r²SCAN predicts that Ca3Pt7Al2 (R-3m) has a real permittivity ε′ at 633 nm of -3.6 and an ε″(633 nm) of 20. r²SCAN gives CaAg<sub>6</sub>Al<sub>6</sub> (Immm, #71) a real permittivity ε′ at 633 nm of -14 and an ε″(633 nm) of 22. r²SCAN gives Sc<sub>4</sub>AuAl<sub>3</sub> (P4/mmm, #123) a real permittivity ε′ at 633 nm of -2.4 and an ε″(633 nm) of 22. r²SCAN predicts that Ba<sub>3</sub>Pd<sub>2</sub>In<sub>3</sub> (Cmcm, #63) has a real permittivity ε′ at 633 nm of -3.7 and an ε″(633 nm) of 9.9. r²SCAN predicts that Ca3Ag2Au2 (Cmmm) has a real permittivity ε′ at 633 nm of -7.9 and an ε″(633 nm) of 7.0. r²SCAN predicts that TiCuSb (I4/mmm, #139) has a real permittivity ε′ at 633 nm of 4.3 and an ε″(633 nm) of 16. r²SCAN gives La<sub>3</sub>Ni<sub>2</sub>In<sub>3</sub> (P-62m, #189) a real permittivity ε′ at 633 nm of -4.2 and an ε″(633 nm) of 18. r²SCAN gives Mg<sub>2</sub>ZnIn<sub>3</sub> (Cm, #8) a real permittivity ε′ at 633 nm of -35 and an ε″(633 nm) of 27. r²SCAN predicts that TiCuAu (I4mm, #107) has a real permittivity ε′ at 633 nm of 4.0 and an ε″(633 nm) of 20. r²SCAN predicts that AgZr3N (Pm-3m) has a real permittivity ε′ at 633 nm of 2.0 and an ε″(633 nm) of 18. r²SCAN gives Y<sub>4</sub>Mg<sub>5</sub>Ag (C2/m, #12) a real permittivity ε′ at 633 nm of -4.5 and an ε″(633 nm) of 15. r²SCAN gives La<sub>2</sub>RuPt<sub>3</sub>Ge<sub>4</sub> (P-4m2, #115) a real permittivity ε′ at 633 nm of 1.3 and an ε″(633 nm) of 18.